compound	system	theory	remark	WF of the uncoated surface [eV]
bare (111)-oriented aluminum surface	ordered monolayer of the sulfonic acid C18H38O3S (R-SO3H → RSO3* + ½ H2, R = octadecyl), 3.63 molecules per nm², 1 per cell	rev-vdW-DF2	not checked against measurements	4.27
bare (111)-oriented iridium surface	ordered monolayer of the thiol C11H24S (R-SH → RS* + ½ H2, R = undecyl), 4.49 molecules per nm², 2 per cell	BEEF-vdW on rev-vdW-DF2 geometries	not checked against measurements	5.72